We ran PBEsol on Si: the Si(001) surface with 2 Br and 2 Si added, structure 978bb5 and found that its E_rel (start = 0) is -0.46 eV.